Computed values

r2SCAN gives a Zn atom (bonded to 4 O; 3.68 Å from the defect) at an O vacancy with one H 6.8 Å away (charge +1; as H on metal; the missing O was bonded to 2 In, 1 Ga and 1 Zn; the metals nearest to the vacant site are Zn at 1.9 Å, In at 1.9 Å, Ga at 2.3 Å, In at 2.5 Å and In at 3.4 Å) in amorphous 3:2:1 indium-gallium-zinc oxide (remark: not checked against measurements; a learned potential made the glass; includes a lasting rearrangement of the glass; without the cell's charged background, about 0.2 eV higher per unit of positive charge; with the core hole its sign may differ) an initial-state Zn 1s core-level shift (CLS) from the mean Zn binding energy in the defect-free film of 0.18 eV and an initial-state Zn 1s core-level shift (CLS) from the same atom's binding energy in the pristine structure of 0.43 eV.
HSE06 predicts that calcium at the titanium position in anatase TiO2 (remark: this charge state isn't settled) has a r_min(Ca–O), charge state q = +1 of 2.13 Å, a Δr(Ca) from the lattice site, q = +1 of 0.15 Å and a Δr(Ca) from the lattice site, q = 0 of 0.18 Å.
PBEsol on r²SCAN+rVV10 geometries gives a shorted capacitor of tetragonal (P4mm) BaTiO3 (001) between Pt(001) electrodes (17 cation planes thick, ending in TiO2, fcc Pt strained to fit the film, abrupt single-domain model, with Sn in place of all the outermost cations at its top interface, polarized toward the top interface) (remark: not checked against measurements; carriers spilled into the film in r2SCAN+rVV10, so barriers and fields reflect a pinned band edge, not the interface in the reference capacitor) a change in conduction band offset at the top electrode relative to the stoichiometric interface of 1.64 eV.
rev-vdW-DF2 gives an ordered monolayer of the sulfonic acid C8H18O3S (R-SO3H → RSO3* + H*, R = octyl, H* on a surface anion) on clean rutile SnO2(110) (surface density 3.11 molecules per nm², 2 in each cell) (remark: this kind of calculation missed its lab check; sensitive to the slab's thickness) a monolayer thickness d between the uppermost atoms of the uncoated substrate and of the molecules, neglecting H of 7.4 Å.
PBEsol on HSE06 geometries predicts that the hydrogen-lanthanum pair (H_i–La_Hf) in HfSiO4 [No. 141] (charge +1, spin 1/2, about C1 symmetry, nucleus: La with 8 O at 2.24 to 2.50 Å and 1 H at 2.64 Å, part of the defect, 4.79 Å from the atom with the most spin) (remark: the defect's images may have set the spin's place; the isotropic part lacks core polarization) has an isotropic hyperfine constant a_iso of ¹³⁹La of 12.4 MHz and an anisotropic ¹³⁹La hyperfine coupling constant b (A∥ = a + 2b) of 14.5 MHz.
rev-vdW-DF2 predicts that an ordered monolayer of the phosphonic acid C8H19O3P (R-PO(OH)2 → RPO3H* + H*, R = octyl, H* on a surface anion) on unpassivated (010) face of β-Ga2O3 (surface density 2.91 molecules per nm², 2 in each cell) (remark: not checked against measurements; the uncoated surface has a lower, rebuilt form; protons moved, so the layer isn't quite the equation's product; includes a rearrangement of the surface) has a per-molecule reaction energy ΔE_r (from the uncoated surface and gaseous reactant, ΔE_r < 0 favorable) of -4.30 eV and a SAM formation energy per area vs the unfunctionalized surface and gas-phase precursor (favorable when negative) of -12.5 eV/nm².
r²SCAN+rVV10//rev-vdW-DF2 predicts that CH3 adsorbed on Ru(10-15) precovered with 1.2 dmbd per nm² (1.69 nm² cell, dmbd: 2,3-dimethylbutadiene) (remark: the same calculation in rev-vdW-DF2 missed its lab check on clean surfaces; the clean surface's cell may differ in width) has an adsorption energy difference from the bare surface (positive if weaker) of -0.01 eV.
HSE06 predicts that S on O's site next to interstitial O in alpha-quartz SiO2 [P3221] (charge -1, spin 1/2, about C1 symmetry, nucleus: O with 2 Si at 1.57 to 1.71 Å, 2.72 Å from the atom with the most spin) (remark: this charge is never the stable one) has a ¹⁷O isotropic hyperfine coupling constant of -0.33 MHz, a ¹⁷O anisotropic HFCC A_aniso (A∥ = A_iso + 2A_aniso) of -2.45 MHz, an electric quadrupole interaction constant eQV_zz/h of O-17 of -5.36 MHz, an EFG asymmetry parameter η of 0.20, a site spin magnetisation (Voronoi-cell integration) of 0.015 electrons and a p-orbital spin population in the atom's PAW sphere of 0.010 electrons.
PBEsol ΔSCF on HSE06 geometries gives an O atom (bonded to 1 H at 1.00 Å, 1 Ga at 1.90 Å and 1 Zn at 1.95 Å; bonded to the added H; 1.5 Å into the amorphous InGaZnO4 from the interface) at an O vacancy with added 2 H (charge +2; 1.7 Å into the amorphous InGaZnO4 from the interface) in a stack of a-Al2O3/a-InGaZnO4 stack (remark: atoms' shifts narrowly missed their lab check; one small model of the interface) an O 1s binding energy shift with respect to the same atom without the defect of 2.45 eV, an O 1s initial-state shift referenced to the same atom without the defect of 1.89 eV and a ΔE_B^final(O 1s), screening term only, vs. the same atom without the defect of 0.56 eV.
DD-r²SCAN predicts that the vacancy-silicon pair (Vac_N–Si_Al) in wurtzite AlN (total magnetization (μB): 0 for q = +2, 1 for q = +1) (remark: the pair isn't bound at some charges; such values missed their lab check) has a reorganization energy in charge state +2, from the optimized geometry of charge state +1 of 0.93 eV, a Huang-Rhys parameter for charge state +2, from the relaxed geometry of charge state +1 of 22, an effective vibrational quantum ħΩ at charge +2 along the generalized coordinate Q between charge states +2 and +1 of 36 meV, a reorganization energy in charge state +1, from the optimized geometry of charge state +2 of 0.99 eV, a Huang-Rhys parameter for charge state +1, from the relaxed geometry of charge state +2 of 21 and an effective vibrational quantum ħΩ at charge +1 along the generalized coordinate Q between charge states +2 and +1 of 41 meV.
r²SCAN+rVV10//rev-vdW-DF2 predicts that CH3OH* decomposition to CH2OH* + H* over Rh(111) in the presence of coadsorbed ethylcyclopentadienyl (EtCp) at 1.9 nm⁻² (supercell area of 1.57 nm²) (remark: the same calculation in rev-vdW-DF2 missed its lab check on clean surfaces' barriers; the slab's lower magnetic state isn't used; it binds differently on the clean surface; the clean surface's cell may differ in width) has a coverage-induced shift of the transition-state energy from its clean-surface value, both relative to the gas phase of 0.37 eV.
r²SCAN with HSE06 band edges + a polaron self-interaction correction predicts that tantalum at the zinc position in Zn2SnO4 [No. 91] (Wyckoff 4a site, 6-fold coordinated by O, mean neighbour distance 2.13 Å) (remark: a lower state may be missing; spin-orbit coupling matters here, and is left out; less sure for a partly filled d or f shell; an unsure finite-size correction; the host's gap may be too narrow) has a (+3/+2) thermodynamic transition level above the valence band edge of 2.60 eV and a (+3/+2) thermodynamic transition level below the conduction band edge of 0.67 eV.